Hf1 Mo2 Nb1 [P4/mmm, #123] by DFT-r2SCAN → formation energy -0.05 eV per atom
Sc5Ga5Al2 [C2/m] by DFT-r2SCAN → formation energy -0.59 eV per atom
Sc5 Zn24 [I-43m, #217] by DFT-r2SCAN → formation energy -0.25 eV per atom
Na2SrLaF8 [I-4m2] by DFT-r2SCAN → formation energy -3.47 eV per atom
Ba1 F5 Lu1 [C2/c, #15] by DFT-r2SCAN → formation energy -4.34 eV per atom
Co1 Hg2 K1 O4 [I222, #23] by r2SCAN+U → formation energy -0.89 eV per atom
Ti2Zn5Ge [Pbam] by DFT-r2SCAN → formation energy -0.33 eV per atom
As2 Ru3 Ti2 [R3m, #160] by DFT-r2SCAN → formation energy -0.68 eV per atom